Calculated properties

When KSr2Mg2S2F5 [I4/mmm] is calculated with HSE, the calculated smallest valence-to-conduction band separation at the same k-point is 4.02 eV. When NaCuTe [I41md] is calculated with DD-r2SCANH with spin-orbit coupling, the calculated band-gap energy is 1.4 eV. We ran r²SCAN on a dilute Cu solute in MgZr2N3 [Pnma] and found that its dilute heat of solution of Cu is 1.65 eV, its heat of solution of copper at its solubility limit is 1.65 eV, its Cu impurity relaxation volume Ω_rel is 1.1 Å^3 and its heat of solution at saturation minus that from the element is 0.00 eV. When O vacancy in Y3GaO6 [Cmc21] is calculated with the study of a defect (r2SCAN, against HSE06's band edges), the defect formation energy for a midgap Fermi level, minimized over the allowed atomic chemical potentials is 0.94 eV. When the K2Pb2O3(301) surface [I213] is calculated with r²SCAN, the semilocal IP is 3.08 eV and the semilocal EA is 1.04 eV. We ran r²SCAN on ZnAl2Ge3Te3 [C2/m] and found that its volumetric mass density is 4.66 g/cm^3, its energy relative to competing phases is 63 meV/atom, its E_coh is 3.31 eV/atom and its N(EF) is 0.06 per eV per atom. When the Cu3P(100) surface [I-43d] is calculated with r²SCAN, the specific surface energy is 1.0 J m⁻². We ran the study of a defect (r2SCAN, against HSE06's band edges) on the H_i defect in Mg13TeS12 [C2/m] and found that its defect formation energy for a midgap Fermi level, minimized over the allowed atomic chemical potentials is 2.16 eV. We ran r2SCAN+rVV10 on the ordered Mg0.5Cd0.5Te(112) surface [P-4m2] and found that its specific surface energy is 0.4 J m⁻². We ran DD-r2SCANH with spin-orbit coupling on Sr3Mg4ON4 [C2/m] and found that its smallest vertical gap relative to the band gap Eg, both from DD-r2SCANH is 0.00 eV. When the V_O[0] defect in Ba8Co5Ge7O28 [P1] is calculated with r2SCAN+U, the net moment change per monovacancy (ΔM_vac) is 0.00 Bohr magnetons. When SrPdO3 [Cmcm] is calculated with r2SCAN+rVV10, the volumetric mass density is 6.63 g/cm^3, the energy relative to competing phases is 20 meV/atom and the E_coh is 4.66 eV/atom. When BaLaPd4Si4 [P4/mmm] is calculated with r²SCAN, the enthalpy of formation is -0.8 eV/atom. When CsPdCu4AuP2 [P4/mmm] is calculated with r²SCAN, the enthalpy of formation is -0.3 eV/atom. When the He_i defect in Pa3P4 [I-43d] is calculated with r²SCAN, the He–host binding energy for a single guest atom is -2.52 eV, the relaxation volume Ω_rel of an interstitial helium atom is 5.0 Å^3 and the change in total magnetic moment of the cell on adding one He atom is 0.00 Bohr magnetons. When the RuSbTe(111) surface [Pnma] is calculated with r²SCAN (remark: perhaps lowered by a distortion), the specific surface energy is 0.7 J m⁻².